DFT results

When CaLaIr4P4 (P4/mmm) is calculated with DFT-PBEsol, the density of states within about 0.4 eV of the Fermi level is 0.475 states/eV per atom.
We ran DFT-PBEsol on a neutral vacancy on the zirconium sublattice in Zr<sub>2</sub>Mo<sub>3</sub>Si<sub>4</sub> (P2<sub>1</sub>/c, no. 14) (cell size N<sub>atoms</sub> = 36) and found that its density of states within about 0.4 eV of the Fermi level is 0.547 states/eV per atom.
We ran DFT-HSE06 on neutral calcium on the scandium site (site 1 of 2) in CaSc<sub>4</sub>Se<sub>5</sub> (C2/m, no. 12) (cell size N<sub>atoms</sub> = 30) and found that its density of states within about 0.4 eV of the Fermi level is 0.355 states/eV per atom.
We ran optB88-vdW on the neutral silver self-interstitial in Ba<sub>2</sub>Pd<sub>3</sub>AgSb<sub>4</sub> (P-4m2, no. 115) (cell size N<sub>atoms</sub> = 30) and found that its density of states within about 0.4 eV of the Fermi level is 0.418 states/eV per atom.
We ran DFT-PBEsol on vanadium at the zirconium position in ZrNiCu<sub>4</sub> (F-43m, no. 216) (with 25% vanadium) and found that its density of states within about 0.4 eV of the Fermi level is 0.556 states/eV per atom.
We ran DFT-HSE06 on germanium at the indium position in Pt<sub>8</sub>In<sub>2</sub>P (Cmmm, no. 65) (1-in-6 replacement) and found that its density of states within about 0.4 eV of the Fermi level is 0.303 states/eV per atom.
When a neutral vacancy on the silver sublattice (site 2 of 2) in Sc<sub>5</sub>Ag<sub>4</sub>In (P4/mmm, no. 123) (cell size N<sub>atoms</sub> = 40) is calculated with DFT-r2SCAN, the density of states within about 0.4 eV of the Fermi level is 0.855 states/eV per atom.
When tin at the molybdenum position in HfZrMoN<sub>3</sub> (P6<sub>3</sub>mc, no. 186) (1-in-8 replacement) is calculated with vdW-DF, the density of states within about 0.4 eV of the Fermi level is 0.460 states/eV per atom.
When a neutral vacancy on the tellurium sublattice (next to 5 La and 1 Sr) in SrLa<sub>4</sub>Te<sub>5</sub> (I4/mmm, no. 139) (cell size N<sub>atoms</sub> = 30) is calculated with DFT-r2SCAN, the density of states within about 0.4 eV of the Fermi level is 0.667 states/eV per atom.
We ran DFT-PBEsol on tantalum at the manganese position in L12 MnPt<sub>3</sub> (Pm-3m, no. 221) (1-in-8 replacement) (remark: doubtful) and found that its density of states within about 0.4 eV of the Fermi level is 0.722 states/eV per atom.
We ran DFT-PBEsol on chlorine at the oxygen position (site 1 of 2) in LaCoO<sub>3</sub> (Pnma, no. 62) (with 8.33% chlorine) and found that its density of states within about 0.4 eV of the Fermi level is 0.574 states/eV per atom, its spin polarisation near the Fermi level is -45.69 %, its net spin moment of the cell is 5.451 μB and its largest spin moment on one atom is 1.982 μB.
We ran vdW-DF on a neutral La-on-Ag antisite (4-fold site) in La2Ag3Zn4In (P-4m2) (30-atom cell) and found that its density of states within about 0.4 eV of the Fermi level is 0.684 states/eV per atom.
We ran DFT-r2SCAN on palladium at the titanium position in CaTi<sub>2</sub>O<sub>4</sub> (Cmcm, no. 63) (1-in-12 replacement) and found that its density of states within about 0.4 eV of the Fermi level is 0.373 states/eV per atom.
When Mn substituting for Cu (site 2 of 2) in Cu3SbSe4 (I-42m) (1 in 12) is calculated with DFT-PBEsol, the density of states within about 0.4 eV of the Fermi level is 0.417 states/eV per atom, the spin polarisation near the Fermi level is 2.33 %, the net spin moment of the cell is 3.693 μB and the largest spin moment on one atom is 3.702 μB.
We ran LAK on neutral aluminum on the ruthenium site (next to 6 Al and 2 Ti) in TiRu<sub>6</sub>Al<sub>5</sub> (I4/mmm, no. 139) (cell size N<sub>atoms</sub> = 24) (remark: doubtful) and found that its density of states within about 0.4 eV of the Fermi level is 0.449 states/eV per atom.
When TiNi<sub>3</sub>Si<sub>8</sub> (R-3m, no. 166) is calculated with r2SCAN+rVV10, the density of states within about 0.4 eV of the Fermi level is 0.351 states/eV per atom.
We ran OFR2 on TiCu<sub>5</sub> (F-43m, no. 216) and found that its density of states within about 0.4 eV of the Fermi level is 0.586 states/eV per atom.
We ran DFT-r2SCAN on Hf substituting for Zr (13-fold site) in ScZr2Fe (P4mm) (1 in 16) and found that its density of states within about 0.4 eV of the Fermi level is 0.827 states/eV per atom.
We ran HISS on Zn substituting for Al in IrAl2O6 (P42/mnm) (1 in 8) (remark: doubtful: the cell isn't fully relaxed) and found that its density of states within about 0.4 eV of the Fermi level is 0.176 states/eV per atom.
We ran DFT-PBEsol on Hf<sub>2</sub>Ta<sub>6</sub>Si<sub>3</sub>Ge (C2, no. 5) and found that its density of states within about 0.4 eV of the Fermi level is 0.560 states/eV per atom and its energy of mixing from HfTa3Si2 and HfTa3Ge2 in the Fmm2 structure is 0.463 meV/atom.
When Au3In2Sb2 (P-1) is calculated with MS0, the density of states within about 0.4 eV of the Fermi level is 0.364 states/eV per atom.
When a neutral vacancy on the yttrium sublattice in Mg<sub>3</sub>Y<sub>3</sub>AgZn<sub>2</sub> (P31m, no. 157) (cell size N<sub>atoms</sub> = 27) is calculated with BEEF-vdW, the density of states within about 0.4 eV of the Fermi level is 0.865 states/eV per atom.
When lead at the germanium position in Sc<sub>4</sub>GeN<sub>3</sub> (P6<sub>3</sub>/mmc, no. 194) (1-in-6 replacement) is calculated with r2SCAN+SOC, the density of states within about 0.4 eV of the Fermi level is 0.189 states/eV per atom.
When Nb<sub>4</sub>AuSiC<sub>2</sub> (P-6m2, no. 187) is calculated with AM05, the density of states within about 0.4 eV of the Fermi level is 0.499 states/eV per atom.